## monolayer GaInSeTe₂ in the α-In₂Se₃ structure (bottom to top: Te-Ga-Se-In-Te), coherent polarization reversal at fixed lattice, polar form having its fourfold metal below
DFT-LDA results
remark: not checked against measurements; the gap closes away from the polar form, so it's sensitive to the k-mesh
polarization reversal barrier out of the polar state: 450.84 meV per 5-atom cell
switching barrier back from the reversed form: 1.24 meV per 5-atom cell